3C-SiC [F4̄3m, #216], Be substitutional on Si (Be_Si), 1E20 defects/cc, defect charge -2, free-carrier scattering off; PBEsol (partly with r2SCAN force constants) + T-matrix and Boltzmann transport (remark: the same calculation in r2SCAN missed its lab check on dopants that give free carriers; the change in the bonds probably reaches beyond the atoms calculated); κ_L (300 K, defect mass perturbation only): 396 W m-1 K-1